monoclinic ICl (iodine monochloride) (P2₁/c) by r2SCAN+D4 => field gradient Vzz at Cl 34.41 10²¹ V/m², asymmetry η of the gradient at Cl 0.06, quadrupole resonance frequency of ³⁵Cl 34.00 MHz, quadrupole coupling of ³⁵Cl 67.97 MHz
rhombohedral TiVC₂ (R3̄m) by r2SCAN => net moment 0.00 μB/atom
orthorhombic MgGa₂ (Imma) by anisotropic Eliashberg theory in PBEsol => superconducting temperature by anisotropic Eliashberg theory 4.5 K
tetragonal TlAlCl₄ (thallium tetrachloroaluminate) (I4₁/a) by r2SCAN => highest vibration at Γ, without the longitudinal shift 479 cm⁻¹, strongest Raman line between 120 and 400 cm⁻¹ 343 cm⁻¹, scattering efficiency of the strongest Raman line between 120 and 400 cm⁻¹ 100.2 10⁻⁹ per cm and steradian, scattering efficiency of all the Raman lines between 120 and 400 cm⁻¹, longitudinal ones aside 210.3 10⁻⁹ per cm and steradian, share of the strongest Raman line between 120 and 400 cm⁻¹ in the spectrum's area 23 %
LiZn2GaO4 (Pmn21) by a calculation of effective masses (r2SCAN on HSE06's structure, without spin-orbit coupling) => hole mass in the lightest direction 1.31 mₑ, hole mass in the heaviest direction 3.49 mₑ, holes' distance to the next band at their edge 0.06 eV, electrons' least distance to the next band, among the states near their edge 3.83 eV, holes' least distance to the next band, among the states near their edge 0.00 eV
cubic NaAg₂BiF₆ (Fm3̄m) by r2SCAN+rVV10 => volume 16.1 Å³/atom
rhombohedral CsGeAs₃O₆ (R3) by r2SCAN => density 3.47 g/cm³, energy above competing phases 87 meV/atom, cohesive energy 4.14 eV/atom
trigonal Cs₃Sb₂Br₉ (cesium antimony bromide) (P3̄m1) by r2SCAN+rVV10 with independent particles and HSE06's gap, where absorption reaches 1 per μm => photon energy at which absorption reaches 1 per μm 2.42 eV
orthorhombic KGaH₂ (Cmcm) by r2SCAN => volume 18.0 Å³/atom
cubic Rb₂AgRhI₆ (Fm3̄m) by r2SCAN+rVV10 => volume 36.0 Å³/atom
orthorhombic YRu₂SiC (Cmcm) by PBEsol => energy of formation -0.65 eV/atom
rhombohedral K₃P₁₁ (R32) by HSE06 => theoretical band gap 2.56 eV